HSE06 run on HZO [Pc], complex of a N dopant on an O site and a N dopant on an O site (NO–NO), polar orthorhombic phase, Hf and Zr in alternate (001) planes, charge -1, spin 1/2, on the O site with 2 Hf and 1 Zr at a mean 2.11 Å and the O site with 2 Hf and 2 Zr at a mean 2.19 Å, about C1 symmetry, nucleus: Hf with 1 N at 2.10 Å and 6 O at 2.11 to 2.25 Å, 2.1 Å from the atom with the most spin (remark: this charge is never the stable one; the isotropic part lacks core polarization) finished: isotropic hyperfine coupling constant of ¹⁷⁷Hf = -26.0 MHz, ¹⁷⁷Hf anisotropic hyperfine parameter b (A∥ = a + 2b) = 0.73 MHz
PBEsol on rescaled r2SCAN geometries run on titanium nitride [Fm-3m], freestanding 1.06 nm (100) film, 5 atomic layers, with 5.6 N atoms/nm² adsorbed in an ordered layer on the top face, 300 K, current along [011] (remark: not checked against measurements) finished: Sharvin conductance per unit width = 14.8 G₀/nm, area-specific ballistic conductance G_bal/A = 1.09 ×10¹⁵ S/m², ballistic conductance per unit area normalised by its bulk value = 0.857, σ/σ_bulk in the constant relaxation time approximation with τ = τ_bulk = 0.710, ballistic conductance relative to the clean film along the same crystal direction = 0.837
RPBE on r2SCAN geometries run on B-for-Zr substitution in amorphous Zr41Si11N48, mean over sites (remark: not checked against measurements; a learned potential made the glass; some hops differ from the host atom's; some hops don't start from their lowest state; sites were chosen for an easy hop of the host's atom) finished: binding energy with an adjacent zirconium vacancy, positive when binding is favorable = 0.10 eV, excess activation energy of vacancy-mediated hopping over Zr's own (hop barrier difference less vacancy binding) = -0.93 eV
RPBE on rescaled r2SCAN geometries run on Ni2Al3 [P-3m1], Ar at an interstitial site (Ar_i), most stable site, Ar next to 4 Al and 1 Ni, host Al/Ni displaced off the lattice sites, Ar taken from Ar gas (remark: not checked against measurements) finished: solution energy without ZPE correction = 6.58 eV, dissolution energy with r2SCAN zero-point correction = 6.62 eV
r2SCAN run on am-In2O3, O atom (bonded to 3 In at 2.08 to 2.15 Å), defect-free, quenched sample 6 (remark: such values missed their lab check; a learned potential made the glass) finished: ¹⁷O QCC (C_Q) = 3.85 MHz, EFG asymmetry parameter η = 0.57
RPBE on r2SCAN+rVV10 geometries run on a shorted capacitor of polar (Pca21) ZrO2 (111) between Ru(0001) electrodes, 6 cation planes thick, hcp Ru strained to fit the film, abrupt single-domain model, polarization counted from cubic fluorite, with 1 O added for each outermost cation at its top interface (remark: not checked against measurements; such voltages were far off in lab checks, mostly with the wrong sign) finished: (φn^top − φn^bottom)/e at zero displacement field = 0.45 V
HSE06 run on 2H-aluminum nitride, complex of a Ca dopant on an Al site and a Zr dopant on an Al site (CaAl–ZrAl), in its lowest form at each charge (remark: not checked against measurements) finished: ΔV_rel (q = +1, EF = EV) = 20.0 Å^3, relaxation volume for q = +1, EF at the CBM = 27.0 Å^3, formation energy shift per percent of tensile biaxial (001) strain, q = +1, at EF = EV = -410 meV/%, rate of change of the formation energy with uniaxial-stress tensile strain along [100], q = +1, Fermi energy at the valence band edge, lowest value over orientations = -163 meV/%, max. dE_f/dε over orientations (uniaxial stress ∥ [100], tensile ε > 0, q = +1, EF = E_VBM) = -135 meV/%
ωB97X-D3(BJ) run on association complex formed by MoF5 and SiH2Cl2 in the gas phase before they exchange ligands to yield MoHF4 and SiHCl2F, doublet finished: d(Mo–F) for the bond broken by the reaction = 1.90 Å, Mayer bond order (MBO) of the Mo–F bond cleaved during the reaction = 0.78, d(Si–H) for the bond broken by the reaction = 1.47 Å, Mayer bond order (MBO) of the Si–H bond cleaved during the reaction = 0.95, r_Mo–H (bond formed during the reaction) = 3.71 Å, molybdenum-hydrogen bond order from Mayer analysis for the bond that the reaction forms = 0.00
rev-vdW-DF2 run on H*-assisted removal of one ligand from Rh(acac)2* as Hacac* to leave Rh(acac)* on Rh(100), Hacac: acetylacetone (enol), acac: acetylacetonate (remark: the saddle is only one stage's, and another may be higher; DFT didn't follow the whole path) finished: breaking Rh-O bond distance at the TS = 2.15 Å, dTS(O-H), forming bond = 1.35 Å, transition-state imaginary-mode wavenumber with immobile slab atoms, sign dropped = 1164 cm⁻¹, net atomic Bader charges summed over the adsorbate in the transition state = -0.66 e, ZPE difference between transition state and initial state = -0.07 eV
r2SCAN run on SiO2 on Si0.75Ge0.25(110) strained to Si, Si dangling bond (backed by three Si, a centre of the Pb family) near the interface, 0.7 Å into the Si0.75Ge0.25 from interface 2, total charge 0, reaction: Si• + HF → Si-F + H (remark: one path at one site in one model; not checked against measurements) finished: E(separated products) − E(separated reactants) = 0.50 eV
PBEsol run on otherwise clean Si(001)-(2×1) surface, band of the bend of SiH bonded to three Si (4 modes per cell) at the reacting site before the step H* + H* → H2(g) (at the two atoms of one dimer (Si-H and Si-H)), 2.4 nm² cell (remark: not checked against measurements) finished: per-cell infrared absorption intensity for light polarized normal to the surface = 0.2 km/mol
RPBE on r2SCAN geometries run on In on Hf's site in amorphous Hf41Si11N48, mean over sites (remark: not checked against measurements; a learned potential made the glass) finished: substitution energy with bulk In and bulk Hf as reference states = 3.55 eV
r2SCAN+rVV10 run on WCl5 adsorbed on hydroxylated wurtzite ZnO(0001), with 5.6 bridging OH per nm², coverage 0.92 per nm², reacted: WOCl5 (with O from the surface, on Zn) (remark: not checked against measurements; the slab has an unscreened polarization field; other products may be lower) finished: reactive adsorption energy from the gas (negative if exothermic) = -4.69 eV
r2SCAN on HSE06 geometries run on α-alumina, complex of a Ga dopant on an Al site and H at an interstitial site (Ga_Al–H_i), charge 0, spin 1/2, about C3 symmetry, nucleus: O with 3 Al at 1.85 to 1.95 Å, 1 Ga at 1.93 Å and 1 H at 2.07 Å, 2.07 Å from the atom with the most spin, mean of 3 alike (remark: this charge is never the stable one; in a test radical the isotropic part was over 25% off the all-electron value) finished: ¹⁷O A_iso = -43.5 MHz, ¹⁷O dipolar hyperfine coupling T (A∥ = a_iso + 2T) = -11.7 MHz
r2SCAN+rVV10 run on Cl/Ge(001)-(2×1), reaction SiH2Cl2(g) + Cl* → H* + SiHCl3(g) (exchange with a surface group; the two bonds swap partners) at a surface Sn atom next to Ge, 2.56 nm² cell finished: bond distance of the new H-Sn bond in the product state = 1.70 Å
optB88-vdW//rev-vdW-DF2 run on CoH adsorbed on Co/Si-terminated CoSi2(110) (remark: the same calculation in rev-vdW-DF2 missed its lab check) finished: E_f relative to Co(s) and H2(g) = -1.15 eV
HISS run on wurtzite gallium nitride [P63mc], complex of a Be dopant on a Ga site and a Zn dopant on a Ga site (BeGa–ZnGa), net spin 0 μB at charge 0 and 1 μB at charge -1 (remark: one charge is never the lowest (negative U)) finished: offset ΔQ of the potential energy curve minima for charge states 0 and -1 = 5.38 amu^½ Å, maximum atomic displacement between charge states 0 and -1 = 0.75 Å
r2SCAN run on m-hafnium oxide, complex of a Hf monovacancy and H at an interstitial site (V_Hf–H_i), net spin 0 μB at charge -1 and 1 μB at charge -2, in a metastable form at charge -2 (remark: one charge is never the lowest (negative U)) finished: offset ΔQ of the potential energy curve minima for charge states -1 and -2 = 7.27 amu^½ Å, maximum atomic displacement between charge states -1 and -2 = 1.12 Å
LDA run on Pca2₁ HfO2 with La on 3.12% and V on 3.12% of the cation sites, stress-free, one quasi-random Hf30LaVO64 cell finished: mean strain-clamped static permittivity, electronic plus ionic = 26.1, κ along the long axis a (static, fixed strain) = 23.7, static relative permittivity εr along the b axis at constant strain = 28.1, ε33^S (static, polar axis c) = 26.4
r2SCAN run on tungsten trioxide [P21/c], Ru at an interstitial site (Ru_i) (remark: the spin is unsure; a lower state may be missing) finished: μ_Ru in the PAW sphere at defect charge state q = +5 = 2.03 Bohr magnetons, μ_Ru in the PAW sphere at defect charge state q = +4 = 1.52 Bohr magnetons, μ_Ru in the PAW sphere at defect charge state q = +3 = 0.86 Bohr magnetons
LAK on r2SCAN geometries run on 4H-SiC:N (P63mc, 0.781% of Si sites, [N] = 3.8×10²⁰ cm⁻³), periodic array of neutral dopants, site beside 4 C (quasi-cubic), at the undoped r2SCAN lattice, site symmetry m, no spin-orbit coupling (remark: not checked against measurements; another form is close in energy, and other methods may prefer it) finished: host-core-aligned shift of the valence band maximum (VBM) with doping = -0.006 eV, remaining spectral weight at the top of the valence band = 85 %, atom-projected weight of N at the valence band edge EV = 0.8 %, Ev(minority spin) − Ev(majority spin) = -0.058 eV, energy shift of the bottom of the conduction band on doping, with the cores of the host atoms lined up = 0.000 eV, Bloch character retained by the conduction band edge = 91 %
r2SCAN run on amorphous In-Ga-Zn oxide (In:Ga:Zn = 2:1:1), O atom (bonded to 1 In, 1 Ga and 1 Zn; to 2 In, 1 Ga and 1 Zn without the defect; 3.42 Å from the defect) at an O vacancy with one H 3.7 Å away (charge -1; as H on metal; the missing O was bonded to 1 In, 1 Ga and 1 Zn; the metals nearest to the vacant site are In at 2.2 Å, In at 2.6 Å, Ga at 3.3 Å, Zn at 3.6 Å and Ga at 3.8 Å) (remark: such values missed their lab check; a learned potential made the glass; it may ionize in a larger cell; metals trap two of the electrons, and in HSE06 such forms are almost never as stable as charge +1; includes a lasting rearrangement of the glass) finished: ¹⁷O QCC (C_Q) = 3.38 MHz, EFG asymmetry parameter η = 0.28
r2SCAN run on amorphous In-Ga-O with In:Ga = 1:2, O atom (bonded to 2 In and 1 Ga; 3.45 Å from the defect) at an O vacancy with one H 2.3 Å away (charge -1; as H on metal; the missing O was bonded to 1 In and 3 Ga; the metals nearest to the vacant site are Ga at 1.6 Å, Ga at 1.7 Å, Ga at 2.3 Å, In at 2.7 Å and Ga at 3.3 Å) (remark: such values missed their lab check; a learned potential made the glass; metals trap two of the electrons, and in HSE06 such forms are almost never as stable as charge +1; the sign means little, as η is near 1) finished: ¹⁷O QCC (C_Q) = -4.21 MHz, EFG asymmetry parameter η = 0.97
r2SCAN+rVV10 run on As2Se3 in non-crystalline form, one NH3 molecule, at one cell's lowest site, centred 1.93 Å from the nearest atom of the undisturbed glass, closest contact N to As 2.05 Å, at rest (remark: a learned potential made the glass; bonds of the glass change) finished: net charge of the molecule from Bader analysis = 0.18 e, length of the molecule's longest bond = 1.035 Å, Δr_max of the host atoms = 1.23 Å, glass-network distortion energy ΔE_dist = 0.80 eV